Calculated properties

Compound, System, Method, Remark, Length of the O–Si bond [Å], Substrate–adsorbate bond distance d(O–In) [Å], d(H···A) of the H-bond accepted from O [Å]
"hydroxylated α-cristobalite SiO2(101) (single silanols, 4.9 OH/nm²)", "surface O atom (bonded to Si, and to In of the adsorbate; accepting an H bond from O; 0.4 Å below the adsorbate-free surface's top heavy atom) beside the adsorbed product of the step O-H* + InMe3 → O-InMe2* + CH4, adsorbed at a surface density of 0.61 × 10¹⁴ per cm²", r2SCAN+rVV10, the product may have lower forms, 1.59, 2.12, 2.07